First-principles data

## trigonal BaTlSiH(11-20) [P3m1, No. 156], slab thickness = 11.3 Å
PET-MAD-S 1.6 (machine-learned potential) results
E_surf: 0.69 J/m²

## rhombohedral Ta2Nb2C3(11-20) [R3m, No. 160], slab thickness = 7.8 Å
r2SCAN results
workfunction: 3.83 eV

## Ba2PCl [R-3m], (11-20) surface, 4.6 Å film
PBEsol results
IP: 2.98 eV

## rhombohedral Al5PAs4(11-20) [R3m, No. 160], slab thickness = 6.0 Å
PBEsol results
IP: 5.27 eV

## GaAl3P2As2 [Pm]
r2SCAN results
computed widest gap in the density of states around E_F: 1.683 eV
computed E_gap (HOMO-LUMO): 1.683 eV

## rutile GeO2 [P42/mnm], (100) surface, 6.6 Å film
PBE results
computed band gap: 2.32 eV
experiment: bulk GeO2 (rutile, P42/mnm): optical gap 5.35 eV (direct-allowed transition)

## rhombohedral Si5GeN8 [R-3m, No. 166]
PET-MAD-S 1.6 (machine-learned potential) results
mean atomic volume: 8.5 Å3/atom

## tetragonal SrCdF4 [P4/mmm, No. 123]
vdW-DF results
mean atomic volume: 16.0 Å3/atom

## wurtzite gallium antimonide(10-10) [P63mc, No. 186], slab thickness = 7.5 Å
r2SCAN results
average distance from each atom to its closest neighbor: 2.615 Å
film thickness t from the outermost nuclear positions: 5.592 Å
shortest interatomic contact: 2.580 Å

## orthorhombic Fe4Ni [Fmmm, No. 69]
SevenNet-0 (machine-learned potential) results
E_f: 0.01 eV atom⁻¹

## S-MgCuAl2(001), slab thickness = 14.1 Å
r2SCAN results
density of states within about 0.2 eV of the Fermi energy: 0.346 states/eV per atom

## FeB-type HfSi [Pnma], (100) surface, 13.6 Å film
LDA results
average distance from each atom to its closest neighbor: 2.530 Å
film thickness t from the outermost nuclear positions: 11.96 Å
shortest interatomic contact: 2.403 Å

## monoclinic SnSi3Ge4 [Cm, No. 8], neutral Sn-site vacancy, 32-site supercell, all Δμ = 0 relative to the elemental phases
r2SCAN results
remark: doubtful: it includes the strain energy of another functional's geometry
formation energy E_f: 2.63 eV

## trigonal potassium tellurite (K2TeO3) [P-3, No. 147]
PBE results
CBM effective mass: 1.17 m₀

## BiSbS2I2 [Pmn21], sheet, 1 layer
PBE+D3 results
CBM effective mass: 0.26 m₀

## orthorhombic Mn2Co2N [Cmmm, No. 65], C replacing N, 1/5 substitution
r2SCAN results
density of states within about 0.4 eV of the Fermi energy: 0.570 states/eV per atom
DOS spin polarization near E_F: -14.15 %
net magnetic moment of the simulation cell (spin only): 39.75 Bohr magnetons
largest single-site spin moment (m_max): 2.528 Bohr magnetons